Computed values

## hydrogenated a-SiCN containing 21 atom % H (Si46N32C26H28 supercell), reaction Si-N + HCl → Si-Cl + H-N of one molecule with one Si-N bond, at one 1.73 Å bond picked as typical, with the attacked Si bonded to 1 H, 2 N and 1 C, and the leaving N to 3 Si at angles of 123° and 126° to the bond, in the product
r2SCAN+rVV10 results
remark: the glass is a bond-switching model; other bonds change too; the molecule splits at another bond first; the attacked bond doesn't fully break
distance between the attacked Si and the leaving N: 1.92 Å
distance from the molecule-derived Cl to the attacked Si site: 2.37 Å
separation between the incoming molecule's Cl and the transferred H: 1.94 Å
distance of the transferred hydrogen atom from the leaving nitrogen atom: 1.03 Å

## HfO2/SiO2 gate stack on Si(110), O atom (bonded to 3 Hf at 2.01 to 2.15 Å; 1.7 Å from the defect's centre; 0.8 Å into the amorphous HfO2 from the SiO2/HfO2 interface nearest the channel's upper face) at an O vacancy (charge +2; 0.6 Å into the amorphous SiO2 from the SiO2/HfO2 interface nearest the channel's upper face) in a stack
r2SCAN ΔSCF on HSE06 geometries results
remark: atoms' shifts narrowly missed their lab check; one small model of the interface; includes a wider rearrangement of the stack; a final state kept from drawing electrons into an empty level
O 1s binding energy shift with respect to the same atom without the defect: 1.00 eV

## Al–Gd co-doped polar o-phase Hf0.5Zr0.5O2 (Pca2_1) with Al on 6.25% and Gd on 6.25% of cation sites, compensated by vacancies on 3.12% of O sites, σ = 0, Hf14Zr14Al2Gd2O62 SQS (one configuration), lowest path found for P reversal of 32 f.u., no constraint on the path
HSE06 on r2SCAN+rVV10 geometries results
remark: 4f levels left out
calculated band gap E_g (at the transition state): 5.50 eV

## α-bismuth selenide, Pb_{Bi}
HSE06 results
remark: spin-orbit coupling matters here, and is left out; a charge may not be stable; this method missed its lab check
trap level E_t − E_v (+1/−1): 0.03 eV
trap depth E_c − E_t (+1/−1): 0.80 eV